Computed values

formula, symmetry, theory, bulk elastic modulus [GPa]
La2PN, P4/mmm, r2SCAN, 92
Sc2GaAlO6, Cm, MACE-MPA-0 (machine-learned potential), 156